{"formula": "Pt2TiMgSr(100) surface", "sg": "I-4m2, #119", "case": "film 6.4 angstroms in thickness", "xc": "GGA-PBEsol", "calculated band gap [eV]": 0.00}